First-principles data

GGA-PBEsol predicts that rocksalt MgO with 2 Mg replaced by Be in a supercell of 16 formula units (disorder represented by one quasirandom cell (P1), (111) film with both in-plane strains at +2%) (remark: not checked against measurements) has a wavenumber of the lowest-lying optic mode at the Brillouin-zone centre (32-atom cell, no LO–TO splitting) of 183 cm⁻¹ and a highest Γ-point optical phonon frequency (32-atom cell, without LO-TO splitting) of 862 cm⁻¹.